DFT results

r²SCAN+rVV10 run on terbium iron antimonide (Tb6FeSb2) in #189 finished: distance between the nearest terbium and iron atoms = 2.85 Å, distance between the nearest terbium and antimony atoms = 3.21 Å
r²SCAN run on YAgZnGa2 intermetallic in #119 finished: distance between nearest gallium atoms = 2.40 Å, distance between the nearest silver and gallium atoms = 2.57 Å, distance between the nearest zinc and gallium atoms = 2.57 Å, distance between the nearest yttrium and gallium atoms = 3.18 Å
r²SCAN+U run on thallium uranium plutonium bromide (Tl2UPuBr8) in #10 finished: distance between the nearest plutonium and bromine atoms = 2.82 Å, distance between the nearest uranium and bromine atoms = 2.87 Å, distance between the nearest thallium and bromine atoms = 3.25 Å
r²SCAN run on La8PtAg2 in C2/m finished: distance between the nearest lanthanum and silver atoms = 3.04 Å, distance between the nearest lanthanum and platinum atoms = 3.07 Å
r²SCAN run on Y2MgAu3Zn4 intermetallic in #115 finished: distance between the nearest gold and zinc atoms = 2.54 Å, distance between the nearest magnesium and zinc atoms = 2.66 Å, distance between the nearest yttrium and gold atoms = 3.08 Å
r²SCAN run on ZrCuIn intermetallic in #63 finished: distance between the nearest zirconium and copper atoms = 2.73 Å, distance between the nearest copper and indium atoms = 2.77 Å
r²SCAN run on thorium plutonium oxide (Th2PuO6) in #164 finished: distance between the nearest plutonium and oxygen atoms = 2.35 Å, distance between the nearest thorium and oxygen atoms = 2.40 Å
r²SCAN run on holmium thulium nitride (Ho3Tm5N8) in #166 finished: distance between the nearest thulium and nitrogen atoms = 2.40 Å, distance between the nearest holmium and nitrogen atoms = 2.41 Å